BLYP gives tetragonal Hf<sub>8</sub>Ru<sub>3</sub>Pt in P4/mmm (remark: doubtful: it includes the strain energy of another functional's geometry) an energy of formation of -0.6 eV per atom. r2SCAN gives orthorhombic MnFe<sub>5</sub>Ga<sub>6</sub> in Immm (remark: not the ground state; doubtful) an energy of formation of -0.1 eV per atom. HSE06 predicts that Hf2ZrO in Cc has an energy of formation of -1.4 eV per atom. MACE-MPA-0 (machine-learned potential) predicts that hexagonal Zr<sub>6</sub>CuGa<sub>2</sub> in P-62m has an energy of formation of -0.3 eV per atom. PBEsol predicts that tetragonal Sr<sub>2</sub>TaO<sub>4</sub> in I4/mmm has an energy of formation of -2.9 eV per atom. r2SCAN+rVV10 predicts that monoclinic PtZrTiSe<sub>6</sub> in Cm has an energy of formation of -1.1 eV per atom. PBEsol predicts that orthorhombic Pd<sub>3</sub>Ni<sub>2</sub>GeSi<sub>4</sub> in Amm2 has an energy of formation of -0.3 eV per atom. SevenNet-0 (machine-learned potential) predicts that CaBi2NbO6 in R3 (remark: doubtful: it relaxed to a cell whose proportions differ from the given one's by over 8%) has an energy of formation of -2.0 eV per atom. r2SCAN predicts that tetragonal Ti<sub>2</sub>Nb<sub>3</sub>Ni<sub>5</sub> in P4/mmm has an energy of formation of -0.2 eV per atom. vdW-DF-cx gives rhombohedral Hf<sub>3</sub>Se<sub>5</sub>Te in R3 (remark: doubtful: it includes the strain energy of another functional's geometry) an energy of formation of -1.3 eV per atom. r2SCAN predicts that Ti3Ni5Al2 in P4/mmm has an energy of formation of -0.5 eV per atom. HSE06 predicts that TlZn2I5 in C2 has an energy of formation of -0.8 eV per atom.